Simulation summary

A sheet of triclinic PdPtSe2S2 in #2 (N = 2 layers) was studied in vdW-DF-cx, where its ionization potential (IP) equals 5.3 eV.
A sheet of monoclinic ordered W0.5Mo0.5SSe in #8 (N = 2 layers) was studied in PBE+D3(BJ), where its m_h* (harmonic average over directions) equals 1.027 m0.
an epsilon-cobalt monosilicide(001) slab (film 11.1 angstroms in thickness) was studied in PBE, where its surface energy equals 1.9 J m⁻².
Zr2TaTiSi8 in C222 was studied in RPBE (remark: doubtful: it includes the strain energy of another functional's geometry), where its formation energy equals -0.5 eV/atom.
A sheet of GeSb2SeTe3 in R3m (1 layer) was studied in LDA (remark: doubtful), where its CBM depth below vacuum equals 3.8 eV.
The (110) surface of 3C-SiC in F-43m (9.2 Å film, hydrogen-capped) was studied in rSCAN, where its CBM depth below vacuum equals 2.9 eV.
MgAl2N2 in R-3m was studied in PBE, where its average volume per atom equals 11 Å3/atom.
Within PBEsol, tetragonal Ag2AlF5 in #123 is found to have an average volume per atom of 14 Å3/atom.
A sheet of monoclinic ordered Zr0.5Ti0.5Se2 in #10 (1-layer slab) was studied in PET-OMAD-S (machine-learned potential) (remark: doubtful: it includes the strain energy of another functional's geometry), where its formation energy equals -1.2 eV/atom.
a rhombohedral KInS2(11-20) slab in #166 (film 7.9 angstroms in thickness) was studied in PBE, where its ionization potential (IP) equals 5.2 eV.
a trigonal Ni2GaAl2(11-20) slab in #156 (film 8.0 angstroms in thickness) was studied in PBE (remark: doubtful), where its DOS near E_F (about ±0.2 eV) equals 0.467 states/eV per atom.
Within PBEsol, a (001) film of ZnSnO3 (about 12 Å thick, with S for the outermost O) is found to have a mean nearest-neighbour distance of 2.002 Å, a vertical height h between the lowest and highest atoms of 11.49 Å and a nearest-neighbor distance between a substituted site and the rest of the film of 2.407 Å.
The (110) surface of MgTe in Fm-3m (16.7 Å film) was studied in PET-OMAD-S (machine-learned potential), where its surface energy equals 0.5 J m⁻².
Within PET-OMat-S (machine-learned potential), a neutral Ti vacancy in NiTi2 in Fm-3m (24-atom cell, Ni-rich) is found to have a ΔE_f of 1.1 eV.
Within SCAN, chalcopyrite silver gallium selenide (remark: doubtful: it includes the strain energy of another functional's geometry) is found to have a formation energy of -0.5 eV/atom. When it is measured, the formation enthalpy is -239.4 kJ/mol (298 K, EMF).
Within rev-vdW-DF2, a sheet of trigonal TiAsI in #156 (1-layer slab) (remark: doubtful) is found to have a CBM depth below vacuum of 4.9 eV.